DFT results

orthorhombic BaCoF₄ (space group #36) | revPBE+D3 (remark: in its own antiferromagnetic order) | net moment 0.00 μB/atom
scheelite-type potassium periodate | HSE | static permittivity 5.8; vs lab value: static permittivity = 5.09 (scheelite structure, polycrystal, 298 K)